DFT results

When orthorhombic CoMoTeO₆ (P2₁2₁2, No. 18) (temperature: 300 K) is calculated with r2SCAN+U+rVV10, the frequency below which phonons contribute 50% of κ_L in 100 nm grains is 64 cm^-1 and the frequency below which phonons contribute 90% of κ_L in 100 nm grains is 277 cm^-1.

We ran DFT (r2SCAN) on cubic barium zinc tin oxide (BaZn₃Sn₄O₁₂) (Im3̄, No. 204) (temperature: 600 K) and found that its frequency below which phonons contribute 50% of κ_L in 100 nm grains is 95 cm^-1 and its frequency below which phonons contribute 90% of κ_L in 100 nm grains is 270 cm^-1.